First-principles data

Within MACE-MPA-0 (machine-learned potential), a neutral As vacancy (site 6 of 6) in trigonal InGaAs2 (P3m1) (36-atom cell, from the pure elements) is found to have an E_form of 2.55 eV.